Computed values

PbCdS2 (space group #1), neutral antisite S on the Pb sublattice (S_Pb) (site 3 of 3), vs. pure elements, 24 atoms/cell by r2SCAN → ΔE_f 2.22 eV
Zr6VGa2 (space group P-62m) by WC → DOS within ~0.2 eV of E_F 1.018 states/eV per atom